DFT results

Pd₄CuSb (C2/m, no. 12) by r²SCAN → average QTAIM atomic volume of Pd 15.8 Å^3, average QTAIM atomic volume of Cu 11.6 Å^3, average QTAIM atomic volume of Sb 16.9 Å^3